Computed values

Crystal & Case & Functional & Remark & XPS chemical shift of Zr 3d5/2 from the substrate component [eV] & Zr 3d5/2 CLS in the initial-state approximation, relative to the substrate peak [eV] & Final-state term of ΔE_B(Zr 3d5/2) relative to the substrate peak [eV] \\
\hline
hydroxylated monoclinic ZrO2 (-111) facet with 4.5 μ-OH groups per nm² & surface Zr atom (bonded to 6 O, and to O of the adsorbate; 1.6 Å below the adsorbate-free surface's top heavy atom) beside reacted BuPO3H2 (split into C4H10O3P (on Zr) and H (on O)), coverage 0.75 per nm² & r2SCAN ΔSCF on r2SCAN+rVV10 geometries & its lab check passed, but had no case like this; other products may be lower; less sure for a transition metal in a compound & -0.23 & -0.33 & 0.10 \\